{"compound": "the reaction SiF2N(CH3)2* → N(CH3)2* + SiF2* on Si-terminated HfSi(210) (axes b < c < a)", "method": "r2SCAN+rVV10//rev-vdW-DF2", "remark": "not checked against measurements", "reaction energy E_rxn, non-interacting separate adsorbates [eV]": 0.75}
{"compound": "OH-covered SiO2 (101) surface (α-cristobalite model) with 4.9 (Si-O)3Si-OH groups per nm²", "system": "etch step (*O)3Si(OH) + HF(g) + NH3(g) → (*O)3SiF + H2O(g) + NH3(g) (HF replacing OH, with NH3 as the proton's relay), 1.63 nm² cell", "method": "r2SCAN+rVV10", "remark": "not checked against measurements", "energy change of reaction, separated reactants to products after desorption [eV]": -0.34, "reaction energy before product desorption, relative to the separated reactants [eV]": -1.40, "total desorption energy of both gaseous products [eV]": 1.06}
{"compound": "reaction H2O* + O* → 2 OH* on Al/Rh-terminated RhAl(110) precovered with 8.9 O per nm²", "system": "1.01 nm² cell", "method": "RPBE//rev-vdW-DF2", "remark": "not checked against measurements; the surface itself rearranges; the layer rearranges into a higher form than its reference, and a lower one may exist; may include a further rebuilding of the surface", "reaction energy E_rxn, non-interacting separate adsorbates [eV]": -0.75}
{"compound": "reaction HfH(NH2)CpCl2* → HfH(NH2)CpCl* + Cl* on Hf/N-terminated HfN(100)", "method": "RPBE//rev-vdW-DF2", "remark": "this method puts whole depositions too far uphill", "reaction energy E_rxn, non-interacting separate adsorbates [eV]": -0.32}
{"compound": "reaction SiHOCH3* → SiOCH3* + H* on Si-terminated ZrSi2(021) (axes c < a < b)", "method": "RPBE//rev-vdW-DF2", "remark": "not checked against measurements", "reaction energy E_rxn, non-interacting separate adsorbates [eV]": -0.90}
{"compound": "H-containing amorphous SiOCN (11 at.% H, simulated as Si40O40N18C10H14)", "system": "reaction Si-N + H2S → Si-SH + H-N of one molecule with one Si-N bond, at one 1.75 Å bond picked for a low product, with the attacked Si bonded to 2 O and 2 N, and the leaving N to 3 Si at angles of 125° and 126° to the bond", "method": "rev-vdW-DF2 on r2SCAN+rVV10 geometries", "remark": "the same calculation in r2SCAN+rVV10 missed its lab check on reaction energies; the glass is a bond-switching model", "reaction energy relative to the gas-phase molecule and the pristine glass (negative = exothermic) [eV]": -0.58}
{"compound": "Ge(111) surface with each topmost Ge atom bonded to one H atom", "system": "etch step (*Ge)GeH2F → *GeH + GeHF(g) (GeHF leaving), 1.25 nm² cell", "method": "HSE06-D3(BJ)//r2SCAN+rVV10 with a CCSD(T) cluster correction", "remark": "r2SCAN+rVV10 missed its lab check on desorption", "reaction energy ΔE with the products at infinite separation [eV]": 1.71}
{"compound": "elementary step AlClF* + * → AlCl* + F* on NiAl(100) with Al termination", "method": "rev-vdW-DF2", "remark": "this method puts whole depositions too far uphill", "reaction energy E_rxn, non-interacting separate adsorbates [eV]": -0.42}
{"compound": "SiHCl3* → SiHCl2* + Cl* on Co/Si-terminated CoSi(100) with 2.6 acac per nm²", "system": "1.56 nm² cell, acac: acetylacetonate", "method": "optB88-vdW//rev-vdW-DF2", "remark": "not checked against measurements", "reaction energy E_rxn, non-interacting separate adsorbates [eV]": -0.82}
{"compound": "the reaction Pt(MeCp)(CH3)3* → Pt(MeCp)(CH3)2* + CH3* on Pt(111)", "method": "r2SCAN+rVV10//rev-vdW-DF2", "remark": "this method puts whole depositions too far uphill; an adsorbate's ring lies on the surface, and has nearly left its metal", "reaction energy E_rxn, non-interacting separate adsorbates [eV]": -2.41}
{"compound": "the reaction CO2* → CO* + O* on Ir(111) precovered with 3.9 CO per nm²", "system": "1.03 nm² cell", "method": "rev-vdW-DF2", "remark": "not checked against measurements", "reaction energy E_rxn, non-interacting separate adsorbates [eV]": -0.52}
{"compound": "otherwise clean Si(001) 2×1 surface with one Ge atom in the nearest equivalent outermost-layer site not bonded to the site", "system": "reaction SiH2Cl* → SiH2* + Cl* (decomposition of an adsorbed fragment; the group's Cl moves to a surface Si atom that is three or more bonds from its site, and its Si atom bonds to a surface Si atom that is two bonds from its site) at the two atoms of one dimer (Si-SiH2Cl and Si-Cl), 2.36 nm² cell", "method": "RPBE//r2SCAN+rVV10", "remark": "not checked against measurements; a state with two lone dangling bonds may have a lower, spin-polarized form; the reference surface relaxed to a lower form", "reaction energy, E(products) − E(reactants) [eV]": -0.28}
{"compound": "the reaction Al(acac)Cl2* → Al(acac)Cl* + Cl* on Al-terminated Ni2Al3(10-11)", "system": "acac: acetylacetonate", "method": "optB88-vdW//rev-vdW-DF2", "remark": "this method puts whole depositions too far uphill", "reaction energy E_rxn, non-interacting separate adsorbates [eV]": -0.32}
{"compound": "the reaction HCOOH* + O* → HCOO* + OH* on Ru(0001) precovered with 5.9 O per nm²", "system": "1.02 nm² cell", "method": "rev-vdW-DF2", "remark": "not checked against measurements", "reaction energy E_rxn, non-interacting separate adsorbates [eV]": -0.32}
{"compound": "SiH4(a) → SiH3(a) + H(a) on Si-terminated t-MoSi2(112) predosed to a coverage of 4.8 Cl atoms/nm²", "system": "1.24 nm² cell", "method": "r2SCAN+rVV10//rev-vdW-DF2", "remark": "not checked against measurements; the surface itself rearranges; the layer rearranges into a higher form than its reference, and a lower one may exist", "reaction energy E_rxn, non-interacting separate adsorbates [eV]": -0.45}
{"compound": "hydroxylated α-Al2O3(0001), with 15.3 bridging OH per nm²", "system": "reaction O-H* + Ge(OMe)4 → O-Ge(OMe)3* + MeOH (first ligand exchange), 1.37 nm² cell", "method": "r2SCAN+rVV10", "remark": "not checked against measurements", "final-state energy with the by-product desorbed, referenced to the isolated reactants [eV]": -0.61, "reaction energy from separated reactants to separated products at the most favorable site found [eV]": -0.85, "ΔE (separated reactants → adsorbed products, before desorption) [eV]": -1.36, "ΔE_des (gaseous product) [eV]": 0.75}